V₂AuS₄(100) (Imm2, no. 44), d_slab = 6.3 Å by r²SCAN -> avg. NN distance r_NN 2.247 Å, slab thickness between the outermost nuclei 5.168 Å, minimum interatomic distance 2.135 Å